Computed values

Within r²SCAN, a tin-on-aluminum substitution in Al8As7Sb (F-43m, cubic) (ordered alloy, 16e Wyckoff site, 4-fold As coordination, average bond length 2.48 Å) is found to have a Bader charge of the Sn atom (defect charge +1) of 0.87 e.
Within r²SCAN, an O atom (bonded to 2 In and 1 Ga; 3.46 Å from the defect) at an O vacancy with one H 2.4 Å away (charge -1; as H on metal; the missing O was bonded to 2 In, 1 Ga and 1 Zn; the metals nearest to the vacant site are In at 1.5 Å, In at 1.8 Å, Zn at 2.6 Å, Ga at 2.9 Å and Zn at 3.7 Å) in amorphous In-Ga-Zn oxide (In:Ga:Zn = 5:1:3) (remark: such values missed their lab check; a learned potential made the glass; it may ionize in a larger cell; metals trap two of the electrons, and in HSE06 such forms are almost never as stable as charge +1) is found to have a quadrupole coupling C_Q of ¹⁷O of 5.52 MHz and a field-gradient asymmetry η of 0.60.
Ni on Zr's site in monoclinic ZrO2 (P21/c) (net spin 2 μB at charge +2 and 1 μB at charge +1, in a metastable form at charge +1) was studied in HISS (remark: the same atoms are lower as another defect), where its mass-weighted displacement ΔQ between the charge states (+2/+1) equals 2.58 amu^½ Å and its largest displacement of an atom between the charge states (+2/+1) equals 0.14 Å.
Within r2SCAN+rVV10, the band of the bend of OH bonded to two Hf (mixed with the rock of CH3 bonded to Si; the lower in wavenumber of 2 such; 2 modes per cell) at the reacting site after the step O-H* + SiMe3(NMe2) → O-SiMe3* + HNMe2 on a-HfO2 (6.7 OH/nm²) (1.2 nm² per periodic cell) (remark: not checked against measurements; one small patch, and a learned potential made the glass; the product may have lower forms) is found to have an infrared intensity (per cell, field normal to the surface) of 31 km/mol.
An O atom (bonded to 1 In and 2 Ga; 3.83 Å from the defect) at interstitial H (charge +1; as a hydroxyl; nearest metals Zn at 2.4 Å, In at 2.6 Å, Zn at 2.8 Å, Ga at 3.2 Å and Ga at 3.4 Å) in amorphous indium gallium zinc oxide with an atomic ratio of In:Ga:Zn = 3:2:1 was studied in HSE06 on r2SCAN geometries (remark: such values missed their lab check; a learned potential made the glass; the sign means little, as η is near 1), where its quadrupole coupling C_Q of ¹⁷O equals 4.33 MHz.
Within ωB97X-D3(BJ), the transition state for the insertion reaction Nb(CH3)3Cl2 + SiF2 → Nb(SiF2CH3)(CH3)2Cl2 in the gas phase (on the singlet potential energy surface) is found to have a Nb-C distance (breaking bond) of 2.13 Å, a Nb-C Mayer bond order (breaking bond) of 1.13, a Nb-Si distance (forming bond) of 3.92 Å, a Nb-Si Mayer bond order (forming bond) of 0.07, a Si-C distance (forming bond) of 3.39 Å and a Si-C Mayer bond order (forming bond) of 0.00.
Within RPBE, AlAs (F-43m, cubic) (under (110)[001] shear, all other stress components relaxed) (remark: not checked against measurements; the crystal gives way abruptly) is found to have an engineering shear strain at the peak stress of 29.8 %.
a shorted FeCAP made of (001)-oriented Pca21 Hf0.5Zr0.5O2 and (111)-oriented, titanium-terminated TiN electrodes (8 cation planes thick, ordered alloy, rock-salt TiN strained to fit the film, abrupt single-domain model, polarization counted from cubic fluorite, with Ta in place of the metal of the electrode's first plane at its top interface) was studied in RPBE on r2SCAN+rVV10 geometries (remark: not checked against measurements; such voltages were far off in lab checks, mostly with the wrong sign), where its built-in voltage (top electron barrier minus bottom, at zero displacement field) equals 0.45 V.
Within HSE06, a germanium-on-molybdenum substitution in 2H-MoTe2 (P6_3/mmc, hexagonal) (remark: not converged with the cell's size) is found to have an emission width at 300 K (hole capture at charge -1) of 0.17 eV.
Within HISS, an N vacancy with added OH near the interface of Si3N4 on the polar faces of GaN (amorphous Si3N4 on GaN(0001) (Ga face), interface no. 1, 1.2 Å from the interface into the Si3N4) (remark: one site in one model; the passivant doesn't stay bonded at the defect; the same calculation in HSE06 missed its lab check) is found to have a transition level above valence band of GaN (+2/0) of 2.79 eV.
Within LAK on r2SCAN geometries, Zn2SnO4 (P4122) with a 3.12% Mo fraction on the Zn sublattice (7.7×10²⁰ cm⁻³) (neutral dopant in a periodic supercell, site coordinated by 6 O, undoped r2SCAN lattice parameters, without SOC) (remark: not checked against measurements) is found to have a dopant scattering potential for electrons (rms matrix element times cell volume, between states 0.63 Å⁻¹ apart and 1.11 eV from the band edge) of 16 eV Å³.
The reaction SiH3Cl(g) → SiH3* + Cl* (dissociative adsorption) at two top atoms that face each other across a trough (bare Si and bare Si) on Si(110) surface with all other surface sites capped by H (in-plane supercell area 1.25 nm²) was studied in rev-vdW-DF2//r2SCAN+rVV10 (remark: not checked against measurements), where its adsorption energy before reaction (negative if bound) equals -0.25 eV and its reaction energy (from the separated reactants to the product) equals -2.35 eV.